Within rev-vdW-DF2, rhombohedral C2 Hf3 N2 Ti1 [#160] is found to have a DOS within ~0.4 eV of EF of 0.259 states/eV per atom.